Calculated properties

## α-cristobalite SiO<sub>2</sub>(101) surface with 4.9 single silanol groups/nm², reaction O-H* + ZnMe2 → O-ZnMe* + CH4 (first ligand exchange), 1.63 nm² cell
transition-state theory on HSE06-D3(BJ)//r²SCAN+rVV10 results
remark: r2SCAN+rVV10 missed its lab check on barriers
log10 of the rate constant of crossing the barrier in s⁻¹ (from the adsorbed state, 300 °C): 7.5
log10 of the rate constant of crossing the barrier in s⁻¹ (from the adsorbed state, 400 °C): 8.2